r2SCAN+rVV10 predicts that the (001) surface of Sr2CaSbN in P4/mmm (ending in half a plane of Sr2N over CaSb, from the bulk band edges) has an ionization energy of 1.95 eV.